(10-11)-oriented LaY2B6 surface (R-3m) by DFT-r2SCAN → work function φ 2.4 eV